rhombohedral TeO3 (tellurium trioxide) (R-3c), (0001) facet
functional: r2SCAN meta-GGA
remark: may be polar
surface energy γ: 2.98 J m⁻²

monoclinic In2AlI5 (C2/m)
functional: r2SCAN meta-GGA
E_form: -0.66 eV per atom

PdS2 (C2/c), interstitial H
functional: a hydrogen-like model (on r²SCAN+rVV10's band mass)
remark: a hydrogen-like estimate
donor energy level below the bottom of the conduction band: 0.01 eV
ionisation energy of the defect's deepest level with respect to the closer band edge: 0.01 eV

tetragonal BeSn2Si2O7 (P-421m)
functional: DD-r²SCANH with spin-orbit coupling
bandgap difference (lowest direct − fundamental, DD-r2SCANH): 0.05 eV

monoclinic La4YON4 (C2/m)
functional: r²SCAN+rVV10
bulk modulus B0: 139 GPa

triclinic Zn8Ge6IrNbO24 (P-1)
functional: r²SCANh
volume per atom: 9.5 A^3/atom

monoclinic Ca2FeGaO6 (P21/c)
functional: r²SCAN+rVV10
D_calc: 4.82 g cm⁻³
energy relative to the most stable decomposition products: -5 meV atom⁻¹
cohesive energy per atom: 5.34 eV per atom

Ta2Pd2C (P-3m1), no spin
functional: r2SCAN meta-GGA
E_form: -0.40 eV per atom